thermal ALD Ni from Ni(Me-amd)2 with successive O2 and H2 exposures on Ni(111) (doses: 10 Pa for 2 s then 100 Pa for 10 s then 100 Pa for 10 s, with 5 s purges, Me-amd: N,N'-dimethylacetamidinate) was studied in a mean-field microkinetic model on r2SCAN+rVV10//rev-vdW-DF2 (worse than guessing on published processes) (remark: this model missed its lab check; the model has no sink for the precursor's carbon, so any that stays limits growth; no growth of Ni, with solid C favoured; that may be false, as this functional puts deposition too far uphill; the cycles swing, perhaps falsely, and their mean is taken), where its net growth per cycle of nickel at a deposition temperature of 100 °C equals 0.011 atoms/nm².
thermal ALD of NiSi on Ni/Si-terminated NiSi(111) from Ni(acac)2, then SiH2I2 (doses: 10 Pa for 2 s then 100 Pa for 10 s, with 5 s purges, acac: acetylacetonate) was studied in a mean-field microkinetic model on rev-vdW-DF2 (worse than guessing on published processes) (remark: this model missed its lab check; growth from the precursor alone may be false; the model has no sink for the precursor's carbon, so any that stays limits growth; some by-products' volatility is assumed; saturation is unsure, as dense layers rebuild the surface; no growth of NiSi, with solid SiO2 favoured; that may be false, as this functional puts deposition too far uphill; not yet steady), where its net growth per cycle of nickel at a deposition temperature of 200 °C equals 0.018 atoms/nm² and its net growth per cycle of silicon at a deposition temperature of 200 °C equals 0.019 atoms/nm².